{"formula": "NiAs-type IrSn", "sg": "P63/mmc", "case": "r2SCAN structure", "xc": "HSE", "ballistic conductance per unit area across the (0001) plane [×10¹⁵ S/m²]": 0.579, "ballistic conductance per unit area across the (101̄0) plane [×10¹⁵ S/m²]": 0.724, "ballistic conductance per unit area across the (112̄0) plane [×10¹⁵ S/m²]": 0.712, "ballistic conductance per unit area across the (101̄1) plane [×10¹⁵ S/m²]": 0.674}
{"formula": "Y₂Ru₃Ge₅", "sg": "Ibam, no. 72", "case": "at the r2SCAN equilibrium geometry, lattice constants ordered c < a < b", "xc": "r²SCAN + spin-orbit coupling", "ballistic conductance per unit area across the (111) plane [×10¹⁵ S/m²]": 0.101}